First-principles data

Crystal	Space group	Case	Theory	Remark	Result	measured
NaCl-type GaN	-	(110) in-plane biaxial strain of +4.5%	AM05	-	energy difference ΔE with respect to the unstrained lattice 56.46 meV atom⁻¹; direction-averaged in-plane stress σ_ip (positive for tension) 19.87 GPa	-
tetragonal BiIn4Sb2Se	I-42m, No. 121	(100) biaxial strain, ε_∥ = +2%, ε_⊥ = 0	DFT-r2SCAN	-	average nearest-neighbor distance 2.862 Å; smallest first-neighbour distance of selenium 2.828 Å; longest center-to-vertex distance in the Se coordination polyhedron 2.828 Å	-
orthorhombic perovskite TiMgO3	-	-	DFT-r2SCAN	-	lowest zone-center optical phonon frequency (negative if imaginary) -144.1 cm^-1; direction-averaged optical dielectric constant 5.574; long-wavelength index of refraction (isotropic average) 2.361	TiMgO3 (geikielite (hexagonal), R-3): refractive index 2.19 (mean index)
Zr3Te	P4/mmm	-	DFT-PBEsol	doubtful	⟨v_F⟩ 3.008 10⁵ m/s	-